Q: What does r²SCAN+rVV10 give for a surface O atom (bonded to 2 Al, and to Si of the adsorbate; 0.3 Å above the adsorbate-free surface's top heavy atom) beside intact adsorbed SiH2(NMe2)2 on clean α-Al2O3(0001) (coverage = 0.73/nm2) (remark: partly dissociated, with a bond stretched by over 18%; a bond of the surface opens)?
A: The distance from O to its nearest bonded Al neighbour is 1.85 Å, the longest O–Al bond length is 1.95 Å and the O(surface)-Si(adsorbate) bond distance is 1.73 Å.